At the Meep, on r2SCAN+U level, tetragonal Ba2GdCu3O6 (P4/mmm, #123) (gap: own, wavelength: 428, period: 117, width: 35, height: 176) shows a wire-grid extinction ratio at 428 nm of 3.8 dB and a wire-grid transmittance at 428 nm of 86 %.